Relaxed structures from a DFT study of H2 adsorbed on Mo(321) precovered with 2.4 (Cp) per nm²

They can include metastable forms and reference structures, such as a clean host or a free molecule. Learned potentials proposed many of the starting structures, and made any amorphous part.

A slab (C20H22Mo99), relaxed in rev-vdW-DF2 with the first 45 atoms held:
141
Lattice="13.6343 0 0 -5.9991 12.2436 0 0 0 25" pbc="T T F"
Mo 0 0 6
Mo 2.363 1.36 6
Mo 4.727 2.721 6
Mo 7.09 4.081 6
Mo 9.453 5.442 6
Mo -1.818 6.802 6
Mo 0.545 8.162 6
Mo 2.909 9.523 6
Mo 5.272 10.883 6
Mo 9.271 0.291 6.841
Mo 11.635 1.652 6.841
Mo 0.364 3.012 6.841
Mo 2.727 4.373 6.841
Mo 5.09 5.733 6.841
Mo 7.453 7.093 6.841
Mo -3.818 8.454 6.841
Mo -1.454 9.814 6.841
Mo 0.909 11.175 6.841
Mo 4.908 0.583 7.683
Mo 7.272 1.943 7.683
Mo 9.635 3.304 7.683
Mo -1.636 4.664 7.683
Mo 0.727 6.025 7.683
Mo 3.09 7.385 7.683
Mo 5.454 8.745 7.683
Mo 7.817 10.106 7.683
Mo -3.454 11.466 7.683
Mo 0.545 0.875 8.525
Mo 2.909 2.235 8.525
Mo 5.272 3.595 8.525
Mo 7.635 4.956 8.525
Mo 9.998 6.316 8.525
Mo -1.272 7.677 8.525
Mo 1.091 9.037 8.525
Mo 3.454 10.397 8.525
Mo 5.817 11.758 8.525
Mo 9.817 1.166 9.366
Mo 12.18 2.526 9.366
Mo 0.909 3.887 9.366
Mo 3.272 5.247 9.366
Mo 5.636 6.608 9.366
Mo 7.999 7.968 9.366
Mo -3.272 9.328 9.366
Mo -0.909 10.689 9.366
Mo 1.454 12.049 9.366
Mo 3.087 0.123 10.221
Mo 5.463 1.473 10.227
Mo 7.822 2.83 10.228
Mo 10.178 4.195 10.222
Mo -1.095 5.563 10.22
Mo 1.273 6.917 10.23
Mo 3.636 8.276 10.224
Mo 5.994 9.634 10.22
Mo -5.273 11.005 10.204
Mo 5.84 4.491 11.037
Mo 8.196 5.845 11.045
Mo 4.014 11.293 11.035
Mo 12.386 0.41 11.064
Mo 1.107 1.781 11.081
Mo 3.483 3.144 11.065
Mo -3.065 7.216 11.07
Mo -0.718 8.58 11.082
Mo 1.666 9.941 11.071
Mo 7.992 0.678 11.921
Mo 10.371 2.046 11.863
Mo -0.912 3.422 11.893
Mo 1.454 4.788 11.88
Mo 3.805 6.144 11.925
Mo 6.195 7.488 11.865
Mo 8.543 8.852 11.867
Mo -2.745 10.22 11.868
Mo -0.372 11.576 11.883
Mo 6.023 2.32 12.745
Mo 6.572 10.482 12.728
Mo 3.681 0.968 12.757
Mo 8.382 3.706 12.777
Mo 10.736 5.054 12.755
Mo -0.512 6.42 12.784
Mo 1.814 7.783 12.764
Mo 4.214 9.142 12.775
Mo -4.73 11.872 12.788
Mo 1.629 2.657 13.448
Mo 3.963 3.965 13.444
Mo 2.134 10.77 13.45
Mo 6.322 5.302 13.501
Mo 8.717 6.768 13.526
Mo -0.203 9.472 13.456
Mo 4.542 12.173 13.518
Mo 12.873 1.238 13.572
Mo -2.588 8.062 13.565
Mo -0.345 4.271 14.214
Mo 4.414 7.027 14.238
Mo -2.182 11.093 14.196
Mo 8.61 1.503 14.299
Mo 10.922 2.941 14.281
Mo 6.756 8.29 14.311
Mo -4.555 9.762 14.287
Mo 6.146 0.195 14.489
Mo 1.966 5.594 14.464
H 7.185 4.446 14.946
H 6.404 4.767 15.305
C 11.759 0.269 15.562
C 9.876 7.133 15.602
C 10.281 0.344 15.795
C 8.391 7.196 15.802
H 6.296 11.597 15.823
C 12.323 1.583 15.917
H 10.412 6.221 15.877
H 4.454 2.223 15.964
C -3.217 8.454 15.962
H 1.339 8.069 16.114
C 5.126 1.402 16.198
H -0.273 1.708 16.236
C 10 1.751 16.23
C 8.085 8.597 16.232
C 4.734 0.021 16.323
H 7.906 6.355 16.306
C 2.994 6.55 16.287
C 1.637 7.036 16.272
H -2.181 8.607 16.276
H 3.829 11.741 16.32
C 6.525 1.489 16.449
C 11.269 2.443 16.413
H 3.895 7.193 16.415
C -4.288 9.301 16.433
H -2.311 11.924 16.425
H 7.088 2.421 16.503
C 0.774 5.926 16.495
C 2.95 5.133 16.558
H -0.313 5.977 16.579
H 3.815 4.491 16.704
C 1.583 4.758 16.677
C -0.091 11.517 16.692
C 7.003 0.17 16.758
H 9.174 2.006 16.902
H 1.219 3.758 16.908
H 7.219 8.837 16.865
H -0.052 10.45 16.896
H 11.418 3.283 17.092
H -4.161 10.17 17.08
H 2.012 12.144 17.056

A slab (C20H22Mo99), relaxed in rev-vdW-DF2 with the first 45 atoms held:
141
Lattice="13.6343 0 0 -5.9991 12.2436 0 0 0 25" pbc="T T F"
Mo 0 0 6
Mo 2.363 1.36 6
Mo 4.727 2.721 6
Mo 7.09 4.081 6
Mo 9.453 5.442 6
Mo -1.818 6.802 6
Mo 0.545 8.162 6
Mo 2.909 9.523 6
Mo 5.272 10.883 6
Mo 9.271 0.291 6.841
Mo 11.635 1.652 6.841
Mo 0.364 3.012 6.841
Mo 2.727 4.373 6.841
Mo 5.09 5.733 6.841
Mo 7.453 7.093 6.841
Mo -3.818 8.454 6.841
Mo -1.454 9.814 6.841
Mo 0.909 11.175 6.841
Mo 4.908 0.583 7.683
Mo 7.272 1.943 7.683
Mo 9.635 3.304 7.683
Mo -1.636 4.664 7.683
Mo 0.727 6.025 7.683
Mo 3.09 7.385 7.683
Mo 5.454 8.745 7.683
Mo 7.817 10.106 7.683
Mo -3.454 11.466 7.683
Mo 0.545 0.875 8.525
Mo 2.909 2.235 8.525
Mo 5.272 3.595 8.525
Mo 7.635 4.956 8.525
Mo 9.998 6.316 8.525
Mo -1.272 7.677 8.525
Mo 1.091 9.037 8.525
Mo 3.454 10.397 8.525
Mo 5.817 11.758 8.525
Mo 9.817 1.166 9.366
Mo 12.18 2.526 9.366
Mo 0.909 3.887 9.366
Mo 3.272 5.247 9.366
Mo 5.636 6.608 9.366
Mo 7.999 7.968 9.366
Mo -3.272 9.328 9.366
Mo -0.909 10.689 9.366
Mo 1.454 12.049 9.366
Mo 3.094 0.11 10.236
Mo 5.452 1.478 10.216
Mo 7.814 2.842 10.222
Mo 10.187 4.197 10.227
Mo -1.089 5.556 10.225
Mo 1.271 6.916 10.214
Mo 3.636 8.28 10.215
Mo 6.01 9.637 10.224
Mo -5.264 11.001 10.227
Mo 1.111 1.775 11.042
Mo -3.067 7.217 11.041
Mo 12.402 0.419 11.072
Mo 3.475 3.132 11.066
Mo 5.826 4.499 11.08
Mo 8.205 5.859 11.065
Mo -0.702 8.584 11.077
Mo 1.671 9.942 11.057
Mo 4.029 11.307 11.061
Mo 7.989 0.687 11.855
Mo 10.35 2.052 11.888
Mo -0.921 3.397 11.917
Mo 1.455 4.772 11.865
Mo 3.807 6.137 11.884
Mo 6.181 7.502 11.883
Mo 8.537 8.856 11.922
Mo -2.724 10.221 11.897
Mo -0.373 11.574 11.931
Mo 3.645 0.973 12.738
Mo 10.739 5.043 12.737
Mo 6 2.336 12.781
Mo 8.395 3.681 12.752
Mo -0.528 6.403 12.77
Mo 1.834 7.782 12.777
Mo 4.237 9.136 12.763
Mo 6.547 10.506 12.756
Mo -4.682 11.862 12.787
Mo 12.857 1.247 13.448
Mo 8.691 6.675 13.439
Mo 2.172 10.772 13.44
Mo 1.625 2.67 13.517
Mo 6.35 5.375 13.455
Mo -2.552 8.038 13.501
Mo -0.182 9.401 13.465
Mo 4.522 12.179 13.456
Mo 3.961 3.974 13.568
Mo 6.217 0.16 14.241
Mo 8.526 1.513 14.215
Mo 4.384 6.998 14.212
Mo -4.558 9.71 14.221
Mo -0.326 4.223 14.3
Mo 1.996 5.684 14.287
Mo 10.856 2.91 14.478
Mo 6.69 8.32 14.464
Mo -2.146 10.985 14.487
H -1.789 7.219 15.031
H -2.629 7.422 15.289
C 2.828 3.045 15.549
H 3.353 2.137 15.829
C 1.346 3.109 15.787
C 3.389 4.358 15.918
H 9.193 4.981 15.934
H 5.354 10.472 16.09
C 9.845 4.144 16.17
C 1.062 4.514 16.227
H 4.425 4.484 16.245
H 0.905 2.266 16.331
C 9.424 2.772 16.3
C 7.392 9.541 16.334
C 5.961 9.585 16.251
C 4.54 0.079 16.385
H 4.878 1.117 16.398
H 8.371 2.445 16.395
C 11.245 4.202 16.43
C 2.33 5.207 16.417
C 5.467 8.253 16.449
H 8.026 10.436 16.367
C -0.605 11.177 16.359
H 0.494 11.181 16.374
H -1.81 5.124 16.489
C -1.416 10.008 16.515
H 2.314 0.248 16.646
H 4.413 7.99 16.6
C 7.778 8.183 16.611
H -1.041 8.992 16.597
C -2.804 11.861 16.561
C 10.579 2.003 16.681
C 11.692 2.875 16.749
C 6.598 7.398 16.675
C -2.771 10.433 16.68
H 8.79 7.814 16.767
H 10.588 0.936 16.891
H 0.237 4.761 16.902
H 6.561 6.329 16.87
H -3.591 9.795 16.998
H -0.94 2.587 17.052
H 2.473 6.054 17.09

A slab (C20H22Mo99), relaxed in rev-vdW-DF2 with the first 45 atoms held:
141
Lattice="13.6343 0 0 -5.9991 12.2436 0 0 0 25" pbc="T T F"
Mo 0 0 6
Mo 2.363 1.36 6
Mo 4.727 2.721 6
Mo 7.09 4.081 6
Mo 9.453 5.442 6
Mo -1.818 6.802 6
Mo 0.545 8.162 6
Mo 2.909 9.523 6
Mo 5.272 10.883 6
Mo 9.271 0.291 6.841
Mo 11.635 1.652 6.841
Mo 0.364 3.012 6.841
Mo 2.727 4.373 6.841
Mo 5.09 5.733 6.841
Mo 7.453 7.093 6.841
Mo -3.818 8.454 6.841
Mo -1.454 9.814 6.841
Mo 0.909 11.175 6.841
Mo 4.908 0.583 7.683
Mo 7.272 1.943 7.683
Mo 9.635 3.304 7.683
Mo -1.636 4.664 7.683
Mo 0.727 6.025 7.683
Mo 3.09 7.385 7.683
Mo 5.454 8.745 7.683
Mo 7.817 10.106 7.683
Mo -3.454 11.466 7.683
Mo 0.545 0.875 8.525
Mo 2.909 2.235 8.525
Mo 5.272 3.595 8.525
Mo 7.635 4.956 8.525
Mo 9.998 6.316 8.525
Mo -1.272 7.677 8.525
Mo 1.091 9.037 8.525
Mo 3.454 10.397 8.525
Mo 5.817 11.758 8.525
Mo 9.817 1.166 9.366
Mo 12.18 2.526 9.366
Mo 0.909 3.887 9.366
Mo 3.272 5.247 9.366
Mo 5.636 6.608 9.366
Mo 7.999 7.968 9.366
Mo -3.272 9.328 9.366
Mo -0.909 10.689 9.366
Mo 1.454 12.049 9.366
Mo 3.092 0.113 10.217
Mo 5.457 1.489 10.209
Mo 7.819 2.844 10.213
Mo 10.178 4.2 10.249
Mo -1.1 5.541 10.23
Mo 1.27 6.917 10.213
Mo 3.632 8.279 10.213
Mo 6 9.633 10.222
Mo -5.268 10.99 10.224
Mo 12.383 0.405 11.037
Mo 1.099 1.762 11.043
Mo -0.698 8.566 11.028
Mo 3.477 3.135 11.069
Mo 5.842 4.499 11.084
Mo 8.213 5.862 11.067
Mo -3.076 7.221 11.079
Mo 1.662 9.943 11.068
Mo 4.004 11.298 11.07
Mo 7.984 0.722 11.88
Mo 10.367 2.039 11.862
Mo -0.891 3.395 11.883
Mo 1.457 4.766 11.866
Mo 3.812 6.144 11.887
Mo 6.188 7.504 11.889
Mo 8.521 8.874 11.907
Mo -2.71 10.206 11.861
Mo -0.36 11.574 11.865
Mo 3.666 0.963 12.733
Mo 1.83 7.781 12.742
Mo 6.527 10.497 12.743
Mo 5.99 2.355 12.776
Mo 10.777 5.056 12.841
Mo -0.526 6.447 12.752
Mo 4.207 9.124 12.768
Mo -4.665 11.846 12.769
Mo 8.409 3.688 12.859
Mo -2.562 8.097 13.442
Mo 4.502 12.131 13.422
Mo 12.897 1.211 13.523
Mo 1.638 2.68 13.537
Mo 6.288 5.39 13.45
Mo 8.691 6.687 13.475
Mo -0.203 9.477 13.525
Mo 3.961 3.972 13.584
Mo 2.137 10.789 13.569
Mo 4.369 7.019 14.229
Mo -4.483 9.722 14.222
Mo 6.19 0.261 14.287
Mo 8.512 1.609 14.287
Mo 11.034 2.746 14.333
Mo -0.275 4.217 14.306
Mo 2.002 5.685 14.275
Mo -2.135 11.012 14.324
Mo 6.695 8.342 14.471
C 9.405 5.008 14.915
H -0.002 0.469 15.119
C 8.49 3.812 15.231
H 8.915 5.973 15.324
H 12.867 0.819 15.388
C 2.811 3.046 15.611
C 10.698 4.742 15.608
C 0.945 9.828 15.605
H 7.521 4.09 15.683
C 1.326 3.121 15.819
H -2.223 5.548 15.809
C -0.54 9.915 15.805
H 3.346 2.135 15.887
H 1.468 8.909 15.883
C 9.365 2.859 16.026
C 3.363 4.363 15.965
H 5.815 10.824 15.983
C 1.506 11.138 15.965
C 1.035 4.532 16.228
C 6.211 9.832 16.185
C -0.824 11.327 16.229
H 4.4 4.504 16.278
H -1.031 9.082 16.319
C 7.606 9.48 16.27
H 2.547 11.28 16.267
H 0.847 2.294 16.351
C 10.606 3.538 16.371
C 2.302 5.228 16.427
H 8.441 10.209 16.35
C 0.454 12.007 16.433
H 4.36 8.613 16.54
C 5.449 8.655 16.453
C 7.686 8.091 16.641
H 8.938 2.132 16.737
C 6.364 7.586 16.733
H 0.175 4.791 16.861
H 8.602 7.55 16.858
H -1.68 11.577 16.871
H 6.092 6.567 17.003
H 6.597 0.619 17.094
H 2.44 6.09 17.081
H 11.286 3.239 17.169

A slab (C20H22Mo99), relaxed in rev-vdW-DF2 with the first 45 atoms held:
141
Lattice="13.6343 0 0 -5.9991 12.2436 0 0 0 25" pbc="T T F"
Mo 0 0 6
Mo 2.363 1.36 6
Mo 4.727 2.721 6
Mo 7.09 4.081 6
Mo 9.453 5.442 6
Mo -1.818 6.802 6
Mo 0.545 8.162 6
Mo 2.909 9.523 6
Mo 5.272 10.883 6
Mo 9.271 0.291 6.841
Mo 11.635 1.652 6.841
Mo 0.364 3.012 6.841
Mo 2.727 4.373 6.841
Mo 5.09 5.733 6.841
Mo 7.453 7.093 6.841
Mo -3.818 8.454 6.841
Mo -1.454 9.814 6.841
Mo 0.909 11.175 6.841
Mo 4.908 0.583 7.683
Mo 7.272 1.943 7.683
Mo 9.635 3.304 7.683
Mo -1.636 4.664 7.683
Mo 0.727 6.025 7.683
Mo 3.09 7.385 7.683
Mo 5.454 8.745 7.683
Mo 7.817 10.106 7.683
Mo -3.454 11.466 7.683
Mo 0.545 0.875 8.525
Mo 2.909 2.235 8.525
Mo 5.272 3.595 8.525
Mo 7.635 4.956 8.525
Mo 9.998 6.316 8.525
Mo -1.272 7.677 8.525
Mo 1.091 9.037 8.525
Mo 3.454 10.397 8.525
Mo 5.817 11.758 8.525
Mo 9.817 1.166 9.366
Mo 12.18 2.526 9.366
Mo 0.909 3.887 9.366
Mo 3.272 5.247 9.366
Mo 5.636 6.608 9.366
Mo 7.999 7.968 9.366
Mo -3.272 9.328 9.366
Mo -0.909 10.689 9.366
Mo 1.454 12.049 9.366
Mo 3.087 0.123 10.221
Mo 5.463 1.473 10.227
Mo 7.822 2.829 10.228
Mo 10.178 4.195 10.222
Mo -1.096 5.563 10.22
Mo 1.273 6.916 10.23
Mo 3.636 8.276 10.224
Mo 5.994 9.634 10.22
Mo -5.273 11.005 10.204
Mo 5.84 4.491 11.037
Mo 8.196 5.845 11.045
Mo 4.014 11.293 11.035
Mo 12.386 0.41 11.064
Mo 1.107 1.781 11.08
Mo 3.483 3.144 11.065
Mo -3.065 7.216 11.07
Mo -0.718 8.58 11.082
Mo 1.666 9.941 11.071
Mo 7.992 0.678 11.921
Mo 10.371 2.045 11.863
Mo -0.913 3.422 11.892
Mo 1.454 4.787 11.879
Mo 3.806 6.144 11.926
Mo 6.195 7.488 11.866
Mo 8.543 8.852 11.867
Mo -2.745 10.22 11.867
Mo -0.371 11.576 11.883
Mo 6.023 2.319 12.745
Mo 6.571 10.482 12.728
Mo 3.681 0.968 12.757
Mo 8.382 3.705 12.777
Mo 10.736 5.054 12.755
Mo -0.511 6.42 12.784
Mo 1.813 7.782 12.765
Mo 4.214 9.141 12.775
Mo -4.73 11.872 12.788
Mo 1.628 2.657 13.448
Mo 3.965 3.965 13.443
Mo 2.134 10.769 13.45
Mo 6.323 5.302 13.5
Mo 8.718 6.768 13.526
Mo -0.203 9.472 13.456
Mo 4.542 12.172 13.518
Mo 12.873 1.239 13.572
Mo -2.587 8.061 13.565
Mo -0.345 4.272 14.214
Mo 4.411 7.029 14.238
Mo -2.181 11.093 14.196
Mo 8.61 1.503 14.299
Mo 10.922 2.941 14.282
Mo 6.755 8.29 14.311
Mo -4.555 9.762 14.286
Mo 6.147 0.194 14.489
Mo 1.969 5.589 14.464
H 7.185 4.447 14.947
H 6.408 4.773 15.307
C 11.76 0.268 15.562
C 9.877 7.135 15.601
C 10.281 0.344 15.795
C 8.392 7.197 15.802
H 6.296 11.596 15.823
C 12.324 1.583 15.917
H 10.413 6.224 15.877
H 4.454 2.219 15.967
C -3.217 8.456 15.963
H 1.232 8.012 16.127
C 5.128 1.398 16.2
H -0.273 1.707 16.238
C 10 1.75 16.23
C 8.084 8.597 16.232
C 4.737 0.017 16.324
H 7.907 6.355 16.306
C 2.966 6.581 16.286
C 1.586 6.996 16.277
H -2.182 8.61 16.277
H 3.829 11.74 16.32
C 11.269 2.442 16.413
H 3.833 7.271 16.404
C -4.289 9.302 16.434
H -2.307 11.918 16.427
C 6.527 1.486 16.451
H 7.088 2.419 16.505
C 0.782 5.839 16.501
C 2.998 5.163 16.553
H -0.304 5.835 16.606
H 3.896 4.566 16.69
C 1.655 4.716 16.677
C -0.087 11.514 16.691
C 7.006 0.168 16.758
H 9.174 2.004 16.902
H 1.346 3.696 16.897
H 7.218 8.837 16.864
H -0.047 10.447 16.894
H 11.419 3.282 17.092
H -4.163 10.172 17.079
H 2.015 12.143 17.055

A slab (C20H22Mo99), relaxed in rev-vdW-DF2 with the first 45 atoms held:
141
Lattice="13.6343 0 0 -5.9991 12.2436 0 0 0 25" pbc="T T F"
Mo 0 0 6
Mo 2.363 1.36 6
Mo 4.727 2.721 6
Mo 7.09 4.081 6
Mo 9.453 5.442 6
Mo -1.818 6.802 6
Mo 0.545 8.162 6
Mo 2.909 9.523 6
Mo 5.272 10.883 6
Mo 9.271 0.291 6.841
Mo 11.635 1.652 6.841
Mo 0.364 3.012 6.841
Mo 2.727 4.373 6.841
Mo 5.09 5.733 6.841
Mo 7.453 7.093 6.841
Mo -3.818 8.454 6.841
Mo -1.454 9.814 6.841
Mo 0.909 11.175 6.841
Mo 4.908 0.583 7.683
Mo 7.272 1.943 7.683
Mo 9.635 3.304 7.683
Mo -1.636 4.664 7.683
Mo 0.727 6.025 7.683
Mo 3.09 7.385 7.683
Mo 5.454 8.745 7.683
Mo 7.817 10.106 7.683
Mo -3.454 11.466 7.683
Mo 0.545 0.875 8.525
Mo 2.909 2.235 8.525
Mo 5.272 3.595 8.525
Mo 7.635 4.956 8.525
Mo 9.998 6.316 8.525
Mo -1.272 7.677 8.525
Mo 1.091 9.037 8.525
Mo 3.454 10.397 8.525
Mo 5.817 11.758 8.525
Mo 9.817 1.166 9.366
Mo 12.18 2.526 9.366
Mo 0.909 3.887 9.366
Mo 3.272 5.247 9.366
Mo 5.636 6.608 9.366
Mo 7.999 7.968 9.366
Mo -3.272 9.328 9.366
Mo -0.909 10.689 9.366
Mo 1.454 12.049 9.366
Mo 3.092 0.124 10.214
Mo 5.452 1.479 10.245
Mo 7.808 2.823 10.227
Mo 10.177 4.197 10.215
Mo -1.094 5.557 10.214
Mo 1.272 6.911 10.221
Mo 3.638 8.269 10.22
Mo 6.004 9.636 10.214
Mo -5.266 11.011 10.21
Mo 8.21 5.846 11.028
Mo 4.019 11.287 11.032
Mo 12.385 0.414 11.069
Mo 1.115 1.78 11.085
Mo 3.486 3.142 11.069
Mo 5.832 4.502 11.079
Mo -3.063 7.22 11.069
Mo -0.722 8.574 11.068
Mo 1.666 9.935 11.06
Mo 8.016 0.672 11.884
Mo 10.362 2.046 11.864
Mo -0.916 3.425 11.889
Mo 1.46 4.787 11.891
Mo 3.792 6.154 11.911
Mo 6.192 7.488 11.862
Mo 8.547 8.853 11.865
Mo -2.738 10.242 11.884
Mo -0.363 11.558 11.853
Mo 10.737 5.059 12.744
Mo 6.574 10.482 12.731
Mo 6.046 2.344 12.83
Mo 8.379 3.729 12.751
Mo -0.516 6.406 12.774
Mo 1.804 7.782 12.764
Mo 4.238 9.133 12.763
Mo -4.739 11.877 12.778
Mo 3.679 0.967 12.857
Mo 1.56 2.667 13.449
Mo 6.346 5.378 13.441
Mo -0.21 9.416 13.43
Mo 3.966 3.967 13.477
Mo 8.705 6.757 13.526
Mo 2.159 10.753 13.485
Mo 4.527 12.184 13.53
Mo 12.857 1.244 13.585
Mo -2.586 8.068 13.569
Mo -0.363 4.291 14.231
Mo 4.42 7.007 14.224
Mo 6.321 0.015 14.3
Mo 8.621 1.49 14.308
Mo 10.908 2.955 14.276
Mo 6.769 8.291 14.324
Mo -4.537 9.786 14.286
Mo -2.213 11.13 14.287
Mo 1.968 5.603 14.475
C 4.709 2.283 14.916
C 3.794 1.085 15.235
H 4.23 3.246 15.33
C 11.688 0.289 15.606
C 6.006 2.01 15.602
C 9.855 7.111 15.602
H 2.83 1.363 15.696
C 10.205 0.374 15.814
H 6.725 2.814 15.799
C 8.37 7.201 15.805
H 10.376 6.192 15.882
H 6.22 11.618 15.876
C 4.673 0.132 16.023
C 12.251 1.6 15.961
H 1.131 8.081 16.016
C -3.216 8.421 15.961
C 9.925 1.79 16.224
C 1.506 7.08 16.21
C 8.09 8.612 16.231
H -0.345 1.73 16.275
H 7.879 6.369 16.32
C 2.895 6.704 16.285
H -2.175 8.561 16.263
H 3.718 11.793 16.339
C 5.914 0.807 16.363
C 11.199 2.474 16.424
H 3.74 7.419 16.375
C -4.267 9.29 16.433
C 0.727 5.911 16.466
C 2.955 5.31 16.639
H -0.362 5.885 16.552
C 1.625 4.825 16.73
H -1.746 11.64 16.729
H 9.07 2.051 16.864
H 3.863 4.753 16.851
H 7.236 8.864 16.875
H 1.338 3.808 16.989
H 4.678 9.606 17.047
H 6.607 0.496 17.145
H 11.344 3.328 17.087
H -4.12 10.146 17.093
H 4.67 9.712 17.793

A slab (C20H22Mo99), relaxed in rev-vdW-DF2 with the first 45 atoms held:
141
Lattice="13.6343 0 0 -5.9991 12.2436 0 0 0 27.5" pbc="T T F"
Mo 0 0 6
Mo 2.363 1.36 6
Mo 4.727 2.721 6
Mo 7.09 4.081 6
Mo 9.453 5.442 6
Mo -1.818 6.802 6
Mo 0.545 8.162 6
Mo 2.909 9.523 6
Mo 5.272 10.883 6
Mo 9.271 0.291 6.841
Mo 11.635 1.652 6.841
Mo 0.364 3.012 6.841
Mo 2.727 4.373 6.841
Mo 5.09 5.733 6.841
Mo 7.453 7.093 6.841
Mo -3.818 8.454 6.841
Mo -1.454 9.814 6.841
Mo 0.909 11.175 6.841
Mo 4.908 0.583 7.683
Mo 7.272 1.943 7.683
Mo 9.635 3.304 7.683
Mo -1.636 4.664 7.683
Mo 0.727 6.025 7.683
Mo 3.09 7.385 7.683
Mo 5.454 8.745 7.683
Mo 7.817 10.106 7.683
Mo -3.454 11.466 7.683
Mo 0.545 0.875 8.525
Mo 2.909 2.235 8.525
Mo 5.272 3.595 8.525
Mo 7.635 4.956 8.525
Mo 9.998 6.316 8.525
Mo -1.272 7.677 8.525
Mo 1.091 9.037 8.525
Mo 3.454 10.397 8.525
Mo 5.817 11.758 8.525
Mo 9.817 1.166 9.366
Mo 12.18 2.526 9.366
Mo 0.909 3.887 9.366
Mo 3.272 5.247 9.366
Mo 5.636 6.608 9.366
Mo 7.999 7.968 9.366
Mo -3.272 9.328 9.366
Mo -0.909 10.689 9.366
Mo 1.454 12.049 9.366
Mo 3.087 0.122 10.22
Mo 5.461 1.475 10.226
Mo 7.818 2.829 10.225
Mo 10.182 4.197 10.216
Mo -1.093 5.562 10.22
Mo 1.272 6.918 10.23
Mo 3.635 8.276 10.225
Mo 5.996 9.636 10.217
Mo -5.272 11.006 10.205
Mo 8.209 5.844 11.033
Mo 4.014 11.294 11.033
Mo 12.387 0.411 11.065
Mo 1.108 1.78 11.081
Mo 3.483 3.142 11.065
Mo 5.846 4.502 11.066
Mo -3.065 7.217 11.072
Mo -0.719 8.583 11.085
Mo 1.665 9.941 11.073
Mo 7.989 0.677 11.925
Mo 10.362 2.048 11.864
Mo -0.916 3.42 11.894
Mo 1.455 4.784 11.881
Mo 3.797 6.138 11.918
Mo 6.195 7.484 11.862
Mo 8.542 8.854 11.864
Mo -2.747 10.222 11.866
Mo -0.372 11.583 11.885
Mo 6.568 10.484 12.727
Mo 3.686 0.972 12.762
Mo 6.035 2.331 12.773
Mo 8.383 3.712 12.767
Mo 10.739 5.053 12.751
Mo -0.514 6.418 12.783
Mo 1.812 7.783 12.765
Mo 4.219 9.137 12.769
Mo -4.732 11.874 12.79
Mo 1.632 2.658 13.446
Mo 3.977 3.972 13.449
Mo 2.138 10.772 13.447
Mo 6.319 5.345 13.456
Mo 8.702 6.745 13.522
Mo -0.209 9.474 13.457
Mo 4.542 12.172 13.519
Mo 12.872 1.236 13.57
Mo -2.597 8.056 13.567
Mo -0.347 4.272 14.213
Mo 4.432 6.998 14.231
Mo -2.185 11.09 14.197
Mo 8.607 1.507 14.3
Mo 10.916 2.941 14.28
Mo 6.764 8.279 14.315
Mo -4.555 9.752 14.291
Mo 6.141 0.185 14.495
Mo 1.967 5.591 14.462
C 11.754 0.271 15.564
C 9.853 7.094 15.598
C 10.275 0.344 15.795
C 8.369 7.163 15.803
H 6.292 11.602 15.83
C 12.313 1.589 15.92
H 10.386 6.179 15.866
H 4.387 2.144 15.984
C -3.232 8.41 15.959
H 1.384 8.083 16.105
C 5.089 1.347 16.217
H -0.283 1.717 16.237
C 9.989 1.751 16.228
C 8.07 8.568 16.233
H 7.884 6.322 16.308
C 3.017 6.537 16.272
C 1.667 7.046 16.265
H -2.195 8.555 16.273
H 3.824 11.739 16.319
C -1.253 12.194 16.331
C 11.257 2.444 16.414
H 3.931 7.166 16.397
C -4.297 9.265 16.432
H -2.287 11.815 16.443
C 6.482 1.483 16.47
H 7.014 2.433 16.51
C 0.788 5.95 16.498
C 2.95 5.123 16.553
H -0.298 6.017 16.584
H 3.805 4.468 16.705
C 1.578 4.77 16.678
C -0.052 11.488 16.693
C 7.007 0.18 16.767
H 9.158 2.009 16.891
H 1.199 3.777 16.918
H 7.21 8.81 16.872
H 0.026 10.421 16.889
H 11.402 3.29 17.087
H -4.162 10.125 17.089
H 2.024 12.189 17.064
H 3.231 1.966 18.854
H 2.867 2.571 19.108
